First-principles data

| compound | space group | case | method | result |
|---|---|---|---|---|
| cubic Ir | Fm-3m, #225 | cleavage fracture on a (111) plane decorated with Sn_Ir substitutional defects, 3.91 Sn atoms/nm² (1 per 4 primitive surface cells), charge-neutral supercell, cleaved between atomic layers 2.22 Å apart, Sn on the relaxed cleavage surface | r²SCAN | Bader charge on Sn 0.90 e; shortest tin-iridium distance 2.781 Å; signed perpendicular distance Δz of Sn above the outermost atom of the host 0.59 Å |
| monoclinic HfO2 | - | Sn–Cu complex (Sn_Hf–Cu_i), charge +1, atom: Sn with 7 O at 2.05 to 2.54 Å and 1 Cu at 2.54 Å, part of the defect | r²SCAN | QTAIM atomic charge of Sn in the ground state 2.52 e |